crystal, space group, functional, remark, enthalpy of formation [eV atom⁻¹]
HfTe4W, P2/m, PET-OMat-S (machine-learned potential), doubtful: it includes the strain energy of another functional's geometry, -0.31